First-principles data

Compound & Space group & System & Functional & Formation energy [eV per atom] \\
\hline
ordered Ta₀.₅Nb₀.₅C & C2/m, #12 & C2/m ordering & PET-MAD-S 1.6 (machine-learned potential) & -0.7 \\